Computed values

| Formula | Space group | Case | Theory | Remark | Result |
|---|---|---|---|---|---|
| cubic BN | F-43m | iron dopant on a boron site (Fe_B), in its lowest form at each charge | r2SCAN | not checked against measurements | diagonal component of the isotropic elastic dipole tensor, P_11 = P_22 = P_33 (charge state 0, positive for lattice expansion) 24.9 eV |
| diamond-cubic Ge | Fd-3m | interstitial F, in its lowest form at each charge | r2SCAN | - | diagonal component of the isotropic elastic dipole tensor, P_11 = P_22 = P_33 (charge state -1, E_F at VBM, positive for lattice expansion) 2.8 eV |
| rock-salt TiN | - | aluminum dopant on a titanium site (Al_Ti) | PBEsol | not checked against measurements | isotropic elastic dipole (positive for lattice expansion) -2.9 eV |
| 3C-SiC | - | carbon-on-silicon antisite (C_Si), in its lowest form at each charge | r2SCAN | not checked against measurements | diagonal component of the isotropic elastic dipole tensor, P_11 = P_22 = P_33 (charge state 0, positive for lattice expansion) -13.7 eV |
| diamond cubic Si | - | palladium substitutional (Pd_Si), in its lowest form at each charge | DD-r2SCAN | - | diagonal component of the isotropic elastic dipole tensor, P_11 = P_22 = P_33 (charge state +2, E_F at VBM, positive for lattice expansion) -0.3 eV |
| B2 AlNi | - | molybdenum dopant on a nickel site (Mo_Ni) | r2SCAN | not checked against measurements | isotropic elastic dipole (positive for lattice expansion) 8.9 eV |
| zinc-blende SiGe | - | silver interstitial (Ag_i), an ordered alloy, in the lowest form on its migration path | HSE06 | not checked against measurements | diagonal component of the isotropic elastic dipole tensor, P_11 = P_22 = P_33 (charge state +1, E_F at VBM, positive for lattice expansion) 8.8 eV |
| cubic W | Im-3m | iron substitutional (Fe_W) | RPBE | the same calculation in PBEsol missed its lab check | isotropic elastic dipole (positive for lattice expansion) -5.9 eV |
| rock-salt TaC | Fm-3m | N on C's site | PBEsol | not checked against measurements | isotropic elastic dipole (positive for lattice expansion) -1.3 eV |
| rock-salt MgO | - | cadmium dopant on a magnesium site (Cd_Mg), in its lowest form at each charge | r2SCAN | not checked against measurements | diagonal component of the isotropic elastic dipole tensor, P_11 = P_22 = P_33 (charge state 0, positive for lattice expansion) 9.3 eV |
| fcc Au | - | iridium substitutional (Ir_Au) | PBEsol | this method missed its lab check | isotropic elastic dipole (positive for lattice expansion) -3.5 eV |
| B2 RuAl | Pm-3m | In on Al's site | r2SCAN | not checked against measurements | isotropic elastic dipole (positive for lattice expansion) 9.4 eV |
| cubic C | Fd-3m | silicon substitutional (Si_C), in its lowest form at each charge | HSE06 | - | diagonal component of the isotropic elastic dipole tensor, P_11 = P_22 = P_33 (charge state 0, positive for lattice expansion) 26.0 eV |
| face-centered cubic Rh | - | rhodium vacancy (Vac_Rh) | PBEsol | this method missed its lab check | isotropic elastic dipole (positive for lattice expansion) -8.9 eV |
| Ta | Im-3m | vacancy of Ta, in the lowest form on its migration path | r2SCAN | the same calculation in PBEsol missed its lab check | isotropic elastic dipole (positive for lattice expansion) -10.1 eV |
| rock-salt ZrN | Fm-3m | silver dopant on a zirconium site (Ag_Zr) | r2SCAN | not checked against measurements | isotropic elastic dipole (positive for lattice expansion) 4.1 eV |
| body-centered cubic Nb | - | indium substitutional (In_Nb) | r2SCAN | the same calculation in PBEsol missed its lab check | isotropic elastic dipole (positive for lattice expansion) 3.4 eV |
| rock-salt TiC | - | ruthenium dopant on a titanium site (Ru_Ti) | r2SCAN | not checked against measurements | isotropic elastic dipole (positive for lattice expansion) -2.4 eV |
| zinc-blende GaP | F-43m | germanium dopant on a phosphorus site (Ge_P), in its lowest form at each charge | HSE06 | not checked against measurements | diagonal component of the isotropic elastic dipole tensor, P_11 = P_22 = P_33 (charge state -1, E_F at VBM, positive for lattice expansion) 3.3 eV |
| fcc Ni | - | nickel vacancy (Vac_Ni), in the lowest form on its migration path | RPBE | this method missed its lab check | isotropic elastic dipole (positive for lattice expansion) -4.3 eV |
| body-centered cubic Mo | - | vanadium substitutional | RPBE | the same calculation in PBEsol missed its lab check | isotropic elastic dipole (positive for lattice expansion) -3.6 eV |
| cubic Al | Fm-3m | gallium substitutional (Ga_Al) | r2SCAN | the same calculation in PBEsol missed its lab check | isotropic elastic dipole (positive for lattice expansion) 0.5 eV |
| Cu | Fm-3m | interstitial O, in the lowest form on its migration path | r2SCAN | the same calculation in PBEsol missed its lab check | isotropic elastic dipole (positive for lattice expansion) 11.5 eV |